amorphous WO3 with 4.1 OH per nm² (a model of tungsten's native oxide), reaction [C4H9S]* + MoO2Cl2 → Cl* + [C4H9S]MoO2Cl at a full inhibitor layer of butanethiol (bound by BuSH + OH* → C4H9S* + H2O; 4.1 per nm²), less one molecule per cell,, 1.46 nm² cell, gas at 10 Pa; transition-state theory on HSE06-D3(BJ)//r²SCAN+rVV10 (remark: not checked against measurements; from a constrained structure, not a true saddle; one patch of a glass that a learned potential made; with estimated vibrations); Arrhenius activation energy of the reaction from the adsorbed state at 400 °C 0.89 eV; log10 of the rate constant from the adsorbed state in s⁻¹ at 400 °C 6.6; log10 of the reactive sticking probability at 400 °C -4.0
the gas-phase reaction Al(N(CH3)2)2(iPr-amd) → Al(CH3CH(CH2)NC(CH3)NCH(CH3)CH3)(N(CH3)2) + HN(CH3)2, iPr-amd: N,N'-diisopropylacetamidinate; rev-vdW-DF2//PBE0-D3(BJ) (remark: the same calculation in ωB97M-V missed its lab check on main-group barriers; the saddle lies below the separated products); activation enthalpy of an individual reaction step at 298 K 196.0 kJ mol⁻¹
monoclinic HfO2(001) on amorphous SiO2, Hf atom (bonded to 7 O at 2.04 to 2.21 Å; 3.4 Å from the defect's centre; 4.1 Å into the monoclinic HfO2 from the interface) at interstitial H (charge +1; 4.8 Å into the monoclinic HfO2 from the interface) in a stack; HSE06 ΔSCF (remark: atoms' shifts narrowly missed their lab check; one small model of the interface; the frozen core made Hf's shifts 21% too large in test molecules); defect-induced shift in the Hf 4f binding energy of the same atom 0.22 eV
monoclinic hafnium oxide, Oᵢ-Oᵢ pair, charge -1, spin 1/2, about C1 symmetry, nucleus: Hf with 8 O at 2.06 to 2.31 Å, 2.09 Å from the atom with the most spin; r²SCAN on HSE06 geometries (remark: this charge is never the stable one); spin density integrated over the atom's Voronoi cell -0.014 electrons
the aqueous oxidation of the Si-Si bond of SiF-Si across the dimer of a nine-atom cage cut from Si(100) and capped with H (a cluster model of silicon) by peracetic acid, 3 further explicit waters, etchant at 1 mol/L, multistep oxidation; ωB97M-V/C-PCM//B3LYP-D4 (remark: this method missed its lab check; the change with temperature is unreliable); log₁₀(k_TST/s⁻¹) per bond (80 °C, [etchant] = 1 M) -1.4
interstitial O in amorphous In-Zn oxide (In:Zn = 1:2), at a site where it rests at charge 0 as a peroxide ion, with O bonded to Zn at 1.99 Å, In at 2.13 Å, Zn at 2.45 Å, and O bonded to Zn at 2.08 Å, In at 2.30 Å, In at 2.31 Å; HSE06 (relaxed in HSE06) (remark: a learned potential made the glass; not checked against measurements, and a related check on crystals missed; one site in one model; includes a lasting rearrangement of the glass); (-/2-) level's depth below the conduction band minimum 1.58 eV; (0/2-) level relative to the valence band maximum 1.27 eV; (-/2-) level relative to the valence band maximum 0.50 eV
polar orthorhombic (Pca21) ZrO2 with Lu on 6.25% of the cation sites and compensating vacancies on 1.56% of the O sites, (001) film at +2% biaxial strain, one quasi-random Zr30Lu2O63 cell, single domain, axis 1 the long one and 3 along the polarization as counted from fluorite; DFT-PBEsol (remark: not checked against measurements); piezoelectric coefficient e33 -1.93 C m⁻²; piezoelectric coefficient e31 -2.49 C m⁻²; piezoelectric coefficient e32 -1.89 C m⁻²; piezoelectric coefficient e15 -0.49 C m⁻²; piezoelectric coefficient e24 0.58 C m⁻²
IrF₆ on Zn/Ir(111) at an Zn precoverage of 15.5 atoms/nm², lateral cell area: 1.03 nm²; r²SCAN+rVV10//rev-vdW-DF2 (remark: the same calculation in rev-vdW-DF2 missed its lab check on clean surfaces); adsorption energy (negative values indicate binding) -4.43 eV
cyclic C(C(C)(CH₂))CHCHCCHCH adsorbed on Ru(10-11); r²SCAN+rVV10//rev-vdW-DF2 (remark: the same calculation in rev-vdW-DF2 missed its lab check); energy of formation from CH₄(g) and H₂(g) 8.34 eV
polar orthorhombic (Pca21) HfO₂ with Mg on 3.12% of the cation sites and compensating vacancies on 1.56% of the O sites, (001) layer under equibiaxial strain of -3%, one Hf₃₁MgO₆₃ special quasi-random cell, domain-wall-free switching with interchange of spacer and polar sublayers; DFT (LDA) (remark: the same calculation in r2SCAN+rVV10 missed its lab check; real films switch at far lower fields); intrinsic coercive field from the maximum slope of the switching path, forward 15.7 MV/cm; backward-switching intrinsic Ec, from the steepest gradient of the energy–polarization path 14.5 MV/cm
amorphous phase of ZrSiO₄, reaction Si-O + H2O → Si-OH + H-O of one molecule with one Si-O bond, at one 1.64 Å bond picked as typical, with the attacked Si bonded to 4 O, and the leaving O to 1 Si and 2 Zr at angles of 113° and 132° to the bond, at the transition state; r²SCAN+rVV10 (remark: a learned potential made the glass; other bonds change too; the highest of 3 saddles; the H passes by way of another atom; a higher saddle may lie on the way); imaginary frequency ωi of the unstable mode in an otherwise rigid glass 348 cm⁻¹; distance of the departing oxygen atom from the attacked silicon atom 1.71 Å; d(Si–O) between the attacked atom and the O from the molecule 2.76 Å; separation of the migrating hydrogen from the molecule-derived oxygen 1.56 Å; d(O_leaving–H_transferred) 1.09 Å
an isolated pair of neutral Ar and Pb atoms, lowest electronic state found; scalar-relativistic r²SCAN; HOMO eigenvalue at an interatomic distance of 2.2 Å -3.76 eV; HOMO eigenvalue at an interatomic distance of 2.4 Å -3.85 eV; HOMO eigenvalue at an interatomic distance of 2.6 Å -3.93 eV; HOMO eigenvalue at an interatomic distance of 2.8 Å -4.00 eV; HOMO eigenvalue at an interatomic distance of 3 Å -4.06 eV
gas-phase reaction SnMe4 + H2O → SnMe3(OH) + CH4; CCSD(T)//PBE0-D3(BJ) (remark: not checked against measurements; the barrier from the reactants' complex may be much higher); single-step enthalpy of the transition state relative to separated reactants at 298 K 148.3 kJ mol⁻¹
amorphous multicomponent oxide with In, Ga and Zn cations in a mole ratio of 1:2:1, metal with a share of the trapped electrons at an O vacancy holding one H (charge -1; with two electrons trapped on metals); DFT-r2SCAN (remark: such values missed their lab check; a learned potential made the glass; some sites may ionize in a larger cell; some sites aren't minima in HSE06; some sites include a lasting rearrangement of the glass; most sites are probably less stable than at charge +1); ⁷¹Ga nuclear quadrupole coupling constant C_Q (mean absolute value, 8 sites with Ga in that position) 21.5 MHz; ⁷¹Ga QCC magnitude (C_Q), min. of 8 sites where the metal is Ga 9.2 MHz; highest gallium-71 quadrupolar coupling magnitude C_Q across 8 sites where the atom is gallium 32.0 MHz; 1σ width of the distribution of ⁷¹Ga quadrupolar coupling magnitudes C_Q over 8 sites where that atom is gallium 7.9 MHz
breakdown of Ti(C₆H₆)(NH₃) already adsorbed on N/Ti-terminated TiN(100) into Ti(NH₃)* and C₆H₆*; rev-vdW-DF2; transition-state Ti–C bond length for the bond being broken 3.09 Å; magnitude of the imaginary frequency at the transition state in the rigid-slab approximation 76 cm⁻¹; Bader charge on the adsorbate in the transition state (net) 0.42 e; zero-point energy correction to the forward activation energy -0.01 eV
a-SiO₂ surface terminated by OH (4.1 nm⁻²), with Ru(PhEt)(Et-chd) anchored through Ru to the O of a surface O-H group whose H has moved to the Et-chd ligand, reaction Ru(PhEt)(Et-chd·H)* + H2 → Ru(Et-chd·H)(H2)* + PhEt, 1.45 nm² supercell, gas pressure 10 Pa; transition-state theory on ωB97M-V//r²SCAN+rVV10 (remark: not checked against measurements; a lower path may exist; from a constrained structure, not a true saddle; one patch of a glass that a learned potential made; the precursor's own reaction is doubtful; the slab has a lower form; with estimated vibrations); log10 of the site-normalized net reaction rate in s⁻¹ at 150 °C, with competing channels neglected -21.9; log10 of the site-normalized net reaction rate in s⁻¹ at 250 °C, with competing channels neglected -17.0; log10 of the site-normalized net reaction rate in s⁻¹ at 350 °C, with competing channels neglected -13.7; log10 of the site-normalized net reaction rate in s⁻¹ at 450 °C, with competing channels neglected -11.3
perovskite polymorph of SrZrO₃, monodomain (001) epilayer at 0 K, 0% equibiaxial strain, Pnma, pseudocubic a ≤ b, fixed-strain boundary conditions; DFT-PBEsol (remark: not checked against measurements); effective dielectric constant perpendicular to the film plane over a ±1 MV/cm field range 37.0; out-of-plane induced polarization at 1 MV/cm 3.19 μC/cm²; dielectric energy storage density under a field of 1 MV/cm perpendicular to the film 1.58 J/cm³
fluorosilicate glass (SiOF) with 7% F (modelled as Si36F8O68), one H2 molecule, at one cell's lowest site, centred 3.13 Å from the nearest atom of the undisturbed glass, closest contact H to O 2.92 Å, at rest; r²SCAN+rVV10 (remark: the glass is a bond-switching model); highest harmonic eigenfrequency of the guest with the glass immobilised 4350 cm⁻¹; rigid-host harmonic frequency ω of guest mode 2 (in descending order of frequency) 230 cm⁻¹; rigid-host harmonic frequency ω of guest mode 3 (in descending order of frequency) 170 cm⁻¹; ω_harm of the guest (4th highest mode, fixed host) 150 cm⁻¹
zinc blende silicon carbide, Ni_Si defect, spin magnetic moments of 0 and 1 μB in charge states +2 and +1, respectively; HISS (remark: such values missed their lab check); photoluminescence linewidth at 0 K for recombination of a conduction-band electron with the defect in charge state +2 0.36 eV
gas-phase DEA reaction RuO₂H + e⁻ → Ru(O)H⁻ + O; CCSD(T)//ωB97X-D3(BJ) (remark: not checked against measurements; some of this molecule's thresholds have a large triples correction; a ground state's spin is unsure); minimum energy thermochemically required for the reaction at 0 K 3.97 eV
second transition state in the aqueous oxidation of the Ge-Si bond of GeH(OH)2-SiH3 (a cluster model of SiGe) by HO2⁻, 3 further explicit waters, etchant at 1 mol/L, multistep oxidation; at this point: Ge-O forms, Ge-Si breaks and O-O breaks; B3LYP-D4/C-PCM; Ge-Si bond distance (bond to the leaving group) 2.763 Å; imag. freq. (abs. value) 402 cm⁻¹; length of the forming Ge–O bond 2.590 Å; angle θ between the incipient bond and the bond to the leaving group (LG) 37 °
gas-phase DEA reaction CFBr + e⁻ → CBr⁻ + F; B2GP-PLYP-D3(BJ)//ωB97X-D3(BJ) (remark: not checked against measurements); minimum energy thermochemically required for the reaction at 0 K 3.42 eV
amorphous Al2O3 with 7.2 OH per nm², W atom (bonded to O and 4 Cl, and to O of the surface) of intact adsorbed WOCl4, coverage 0.90 per nm²; r²SCAN ΔSCF on r²SCAN+rVV10 geometries (remark: its lab check passed, but had no case like this; one small patch, and a learned potential made the glass; the surface is metastable, as it has a lower form; its calibration, in a metal, may not carry over; a bond of the surface opens; less sure, as electrons probably drifted into a level that the hole pulls down; functionals disagree widely; less sure for a transition metal in a compound); W 4f7/2 XPS binding energy referred to the vacuum level of the surface before adsorption and calibrated to a single measured peak 41.03 eV
clean MgO(100) surface, C atom (bonded to 3 H and N; one of 8 alike) of intact adsorbed Ti(NMe2)4, coverage 0.71 × 10¹⁴ cm⁻²; r²SCAN+rVV10; shortest C-H bond distance 1.09 Å; longest C-H bond distance 1.10 Å; bond length d(C-N) 1.45 Å; z coordinate relative to the highest non-hydrogen atom of the slab without adsorbate 5.3 Å